Crystal, Symmetry, Case, Method, Remark, Result
β-Nb2C, P-31m, "Mn substituting for Nb, 1 in 18", v2-sregTM, -, density of states within about 0.4 eV of the Fermi level 0.483 states/eV per atom; spin polarisation near the Fermi level 2.50 %; net spin moment of the cell 1.454 μB; largest spin moment on one atom 2.251 μB
Ta3MnRu2, "P4/mmm, No. 123", "(110) face, 8.6 Å film", DFT-r2SCAN, -, surface energy 2.6 J/m²
Pt2NiZn, I4/mmm, -, DFT-r2SCAN, -, formation energy -0.4 eV per atom
CaLaAgSe3, "P21/m, No. 11", "(001) face, 17.9 Å film", OFR2, -, ionization energy 4.9 eV
LaIrPdAs2, P4/nmm, "Sr substituting for La, 1 in 8", r2SCAN+SOC, -, density of states within about 0.4 eV of the Fermi level 0.438 states/eV per atom
K2TlVSe4, "I-42m, No. 121", "(001) face, 7.6 Å film", DFT-HSE06, -, electron affinity 3.5 eV
PbGeI4, "C2/m, No. 12", "two-dimensional crystal, 2 layers", rVV10, -, cleavage energy 0.3 J/m²
MgTi4N5, "Immm, No. 71", "(001) face, 22.4 Å film", BEEF-vdW, -, density of states within about 0.2 eV of the Fermi level 0.407 states/eV per atom
Zn7Al, "I4/mmm, No. 139", "(100) face, 3.9 Å film", HISS, doubtful: it includes the strain energy of another functional's geometry, surface energy 1.0 J/m²
NbNi5, "F-43m, No. 216", "vanadium replacing Nb, 1 in 4", DFT-HSE06, -, substitution energy 1.4 eV
TaMn2Si, "Fm-3m, No. 225", "Ga replacing Si (GaSi), 1 in 8", DFT-PBEsol, -, lattice constant a 5.821 Å; mean distance from the doped site to its 8 nearest neighbours 2.556 Å; change in volume per atom 0.667 %
CrCoB, Fmmm, -, HSE12s, -, density of states within about 0.4 eV of the Fermi level 0.229 states/eV per atom; spin polarisation near the Fermi level 3.22 %; largest spin moment on one atom 2.837 μB
Mn2CoSi, Pmmm, "Sb substituting for Si, 1 in 8", DFT-PBEsol, -, density of states within about 0.4 eV of the Fermi level 0.700 states/eV per atom; spin polarisation near the Fermi level 59.61 %; net spin moment of the cell 24.92 μB; largest spin moment on one atom 2.680 μB
HfZrMoIr, "F-43m, No. 216", -, DFT-r2SCAN, -, density of states within about 0.4 eV of the Fermi level 0.754 states/eV per atom
Sc3Ir2Sn, "P4/mmm, No. 123", "(110) face, 8.8 Å film", DFT-r2SCAN, -, mean distance to the nearest neighbour 2.738 Å; distance between the film's outermost nuclei 6.939 Å; shortest distance between two atoms 2.616 Å
Ag5SnSe6, "C2/m, No. 12", "(010) face, 17.3 Å film", DFT-r2SCAN, -, mean distance to the nearest neighbour 2.679 Å; distance between the film's outermost nuclei 15.36 Å; shortest distance between two atoms 2.643 Å